Calculated properties

[r2SCAN] one oxygen atom introduced into the amorphous Ta₄N₅ structure, in one cell, at the most stable site, with nearby atoms Ta 2.13, Ta 2.15, Ta 2.25, Ta 2.33, N 2.44 Å away (remark: a most stable site has a host atom moved to another place, and a lower one may have been missed; a learned potential made the glass): Bader charge of O = -1.28 e, rough partial volume of O = 2.5 Å³, largest displacement of a host atom (one of N) = 3.91 Å